compound	space group	system	functional	remark	transition level above valence band (+1/0) [eV]	transition level below conduction band (+1/0) [eV]
rhombohedral Bi$_2$Se$_3$	R-3m, rhombohedral	silicon-on-bismuth substitution	HSE06 + a hydrogenic model with r2SCAN's band mass	spin-orbit coupling matters here, and is left out; this method missed its lab check	0.84	0.00